Calculated properties

formula  space group  case  method  result
Na2SrSnI6  R3  Hg incorporated on the Na sublattice (HgNa) (site 2 of 2), 1 in 6  r2SCAN meta-GGA  net spin moment of the cell 1 μB; largest spin moment on one atom 0.410 μB
Mn2Fe3Co2  C2/m  (110) slab, 11.4 Å film  HSE06 hybrid DFT  work function 3.81 eV
Rb2PtTe2  Immm  -  HISS+SOC  calculated band gap 1.83 eV
cadmium metastannate (CdSnO3)  R3c  -  HSE06 hybrid DFT  volume 12.3 Å³/atom